Relaxed structures from a DFT study of O on C's site next to Sn on C's site in C (Fd-3m)

They can include metastable forms, forms that only their symmetry keeps from distorting, and reference structures, such as a clean host or a free molecule. Many lattices were held, and may come from another functional. Learned potentials proposed many of the starting structures, and made any amorphous part.

A supercell with the defect (214 C, 1 O and 1 Sn atoms, charge +2), relaxed in r2SCAN:
216
Lattice="0 0 10.6793 0 -10.6793 0 10.6793 0 0" pbc="T T T"
C 0.442 -10.237 0.445
C 4.009 -10.236 0.442
C 7.565 -10.235 0.443
C 2.226 -8.471 0.445
C 5.81 -8.48 0.437
C 9.319 -8.481 0.441
C 4.115 -6.785 0.373
C 0.373 -6.744 0.418
C 7.566 -6.679 0.442
Sn 2.208 -4.878 0.429
C 5.801 -4.895 0.445
C 9.333 -4.896 0.446
C 7.567 -3.111 0.445
C 4.074 -3.044 0.418
C 2.227 -1.323 0.446
C 5.811 -1.309 0.441
C 9.326 -1.316 0.449
C 0.394 -3.064 0.475
C 3.116 -9.353 1.335
C 6.683 -9.353 1.335
C 10.225 -9.352 1.333
C 1.322 -7.585 1.323
C 4.933 -7.603 1.328
C 8.448 -7.572 1.335
C 6.684 -5.785 1.335
C 10.212 -5.787 1.336
C 4.915 -3.992 1.323
C 8.449 -4.001 1.339
C 3.117 -2.202 1.336
C 6.683 -2.215 1.334
C 10.195 -2.185 1.342
C 1.331 -0.439 1.339
C 4.902 -0.438 1.335
C 8.446 -0.436 1.336
O 3.326 -5.996 1.536
C 1.15 -3.82 1.558
C 2.223 -10.236 2.228
C 5.787 -10.233 2.226
C 9.338 -10.233 2.229
C 0.431 -8.469 2.237
C 4.004 -8.469 2.223
C 7.563 -8.457 2.226
C 5.799 -6.674 2.223
C 9.335 -6.678 2.228
C 7.566 -4.893 2.228
C 5.8 -3.101 2.237
C 9.324 -3.105 2.237
C 0.435 -1.315 2.237
C 4.008 -1.325 2.228
C 7.563 -1.328 2.23
C 2.151 -6.786 2.335
C 0.373 -4.869 2.293
C 4.116 -4.822 2.335
C 2.199 -3.043 2.293
C 1.33 -9.354 3.123
C 4.898 -9.346 3.117
C 8.451 -9.344 3.117
C 6.677 -7.567 3.117
C 10.226 -7.568 3.118
C 1.323 -5.772 3.134
C 8.447 -5.785 3.122
C 3.102 -3.993 3.134
C 6.684 -4 3.123
C 4.898 -2.216 3.118
C 8.447 -2.217 3.123
C 3.115 -0.438 3.122
C 6.674 -0.442 3.117
C 10.227 -0.437 3.122
C 3.109 -7.602 3.152
C 4.932 -5.778 3.152
C 10.184 -4.001 3.166
C 1.332 -2.174 3.166
C 0.439 -10.235 4.012
C 4.007 -10.233 4.006
C 7.563 -10.233 4.006
C 2.218 -8.48 4.029
C 5.785 -8.454 4.004
C 9.338 -8.458 4.007
C 0.432 -6.688 4.019
C 4.004 -6.673 4.018
C 7.563 -6.677 4.006
C 2.225 -4.895 4.021
C 5.81 -4.888 4.029
C 9.318 -4.891 4.03
C 0.433 -3.103 4.028
C 4.018 -3.102 4.019
C 7.565 -3.108 4.012
C 2.222 -1.309 4.03
C 5.788 -1.329 4.007
C 9.341 -1.331 4.01
C 3.116 -9.353 4.903
C 6.674 -9.344 4.894
C 10.23 -9.346 4.896
C 1.33 -7.573 4.904
C 4.897 -7.567 4.896
C 8.451 -7.567 4.894
C 3.116 -5.785 4.903
C 6.683 -5.785 4.903
C 10.225 -5.783 4.902
C 1.329 -3.999 4.903
C 4.903 -4 4.904
C 8.445 -4.003 4.908
C 3.113 -2.215 4.902
C 6.676 -2.22 4.896
C 10.228 -2.218 4.907
C 1.333 -0.435 4.908
C 4.897 -0.441 4.894
C 8.453 -0.443 4.897
C 2.224 -10.235 5.785
C 5.787 -10.233 5.783
C 9.342 -10.236 5.785
C 0.439 -8.462 5.785
C 4.007 -8.457 5.783
C 7.563 -8.457 5.783
C 2.223 -6.679 5.785
C 5.787 -6.677 5.782
C 9.338 -6.681 5.783
C 0.442 -4.895 5.786
C 4.009 -4.893 5.786
C 7.565 -4.893 5.785
C 2.226 -3.111 5.786
C 5.793 -3.108 5.785
C 9.341 -3.112 5.79
C 0.442 -1.332 5.79
C 4.011 -1.329 5.782
C 7.566 -1.333 5.785
C 1.334 -9.358 6.664
C 4.897 -9.344 6.671
C 8.453 -9.347 6.672
C 3.115 -7.572 6.667
C 6.674 -7.567 6.671
C 10.227 -7.572 6.667
C 1.331 -5.789 6.668
C 4.902 -5.785 6.667
C 8.446 -5.785 6.665
C 3.119 -4.001 6.668
C 6.688 -4.003 6.664
C 10.23 -4.005 6.673
C 1.335 -2.221 6.673
C 4.903 -2.217 6.666
C 8.456 -2.223 6.676
C 3.116 -0.436 6.665
C 6.677 -0.443 6.672
C 10.233 -0.447 6.676
C 2.222 -8.48 7.538
C 0.436 -6.687 7.544
C 5.811 -4.892 7.538
C 9.326 -4.899 7.546
C 4.018 -3.105 7.544
C 2.229 -1.317 7.545
C 0.442 -10.24 7.561
C 4.011 -10.233 7.557
C 7.566 -10.236 7.561
C 5.788 -8.458 7.558
C 9.341 -8.461 7.56
C 4.009 -6.678 7.554
C 7.564 -6.681 7.557
C 2.227 -4.896 7.552
C 0.446 -3.115 7.563
C 7.571 -3.112 7.561
C 5.791 -1.331 7.56
C 9.346 -1.336 7.565
C 3.114 -9.352 8.444
C 10.228 -9.357 8.448
C 6.676 -9.346 8.449
C 1.332 -7.616 8.404
C 4.898 -7.568 8.445
C 8.447 -7.573 8.446
C 3.117 -5.787 8.431
C 6.683 -5.783 8.444
C 10.195 -5.792 8.415
C 1.341 -4.01 8.442
C 4.946 -4.002 8.403
C 8.453 -4.005 8.45
C 3.122 -2.186 8.415
C 6.687 -2.218 8.447
C 1.335 -0.444 8.45
C 4.903 -0.437 8.446
C 10.237 -2.227 8.456
C 8.457 -0.447 8.452
C 2.226 -10.237 9.34
C 5.793 -10.235 9.337
C 9.341 -10.24 9.34
C 0.433 -8.478 9.332
C 4.018 -8.469 9.33
C 7.565 -8.463 9.337
C 2.2 -6.743 9.273
C 5.8 -6.688 9.33
C 9.325 -6.687 9.334
C 0.394 -4.925 9.292
C 4.074 -4.87 9.273
C 7.567 -4.895 9.34
C 2.256 -3.064 9.293
C 5.808 -3.103 9.332
C 9.344 -3.115 9.344
C 0.445 -1.334 9.344
C 4.018 -1.315 9.334
C 7.571 -1.332 9.34
C 1.152 -6.007 10.05
C 3.337 -3.822 10.05
C 1.329 -9.353 10.228
C 4.903 -9.354 10.229
C 8.445 -9.358 10.232
C 3.103 -7.585 10.221
C 6.684 -7.573 10.229
C 10.184 -7.616 10.231
C 4.915 -5.773 10.221
C 8.449 -5.789 10.23
C 6.684 -3.999 10.228
C 10.222 -4.01 10.24
C 1.341 -2.212 10.24
C 4.946 -2.174 10.231
C 8.453 -2.22 10.234
C 3.119 -0.439 10.23
C 6.688 -0.435 10.232
C 10.23 -0.444 10.234
